formula  case  theory  remark  reaction energy before product desorption, relative to the separated reactants, with the surface annealed [eV]
clean C54-TiSi2(001) surface  reaction Ru(dmpd)2 → C14H21Ru* + H* (by C-H scission; Ru(dmpd)2 = bis(2,4-dimethylpentadienyl)ruthenium), 1.57 nm² periodic slab model  RPBE//r²SCAN+rVV10  not checked against measurements; other bonds change too; the slab has a lower form  -0.26